Computed values

Within r2SCAN+rVV10, the tetragonal calcium molybdate (001)/orthorhombic Sr3GeO(010) interface is found to have a d_min (film–substrate) of 2.29 Å and an interface dipole (ID) of 1.75 eV.

the cubic magnesium germanide (110)/monoclinic copper germanium sulfide (010) interface was studied in r2SCAN+rVV10, where its work of interfacial separation equals 1.22 J m⁻², its d_min (film–substrate) equals 2.39 Å and its interface dipole (ID) equals -1.09 eV.

Within r2SCAN+rVV10, chromium(110) on rhombohedral oxyfluoride-type yttrium oxyfluoride (0001) (remark: this method failed a lab check: a work of adhesion's change between two substrates) is found to have a work of separation (WoS) of 0.65 J m⁻², an interfacial work of adhesion (bounded above by 2γ of the metal) of 0.65 J m⁻² and a contact angle of 142 degrees.

iridium(111) on lithiophosphate-type lithium phosphate (110) was studied in r2SCAN+rVV10 with HSE06 band edges, where its electron barrier height equals 4.99 eV.

titanium aluminide (101) on matlockite-type bismuth oxychloride (001) was studied in r2SCAN+rVV10 with HSE06 band edges, where its electron barrier height equals -0.21 eV.

ZnO/Mg0.0625Cd0.125Zn0.8125O on ZnO(10−10) was studied in HSE06 + SOC, where its Ec(Mg0.0625Cd0.125Zn0.8125O) - Ec(ZnO) equals -0.193 eV, its calculated band gap Eg of ZnO equals 2.471 eV and its calculated band gap Eg of Mg0.0625Cd0.125Zn0.8125O equals 2.249 eV.

the tetragonal HfSiS(001)/orthorhombic thorium disulfide (001) contact was studied in r2SCAN+rVV10 with HSE06 band edges (remark: this method failed a lab check: a barrier's change between two metals on one substrate), where its electron barrier height equals 0.90 eV and its hole barrier height equals 0.75 eV.

Within dielectric-dependent PBE0, an amorphous La0.6Be0.4O1.3/gallium nitride stack (remark: a learned potential made the glass) is found to have a calculated forbidden gap width of the dielectric of 5.746 eV.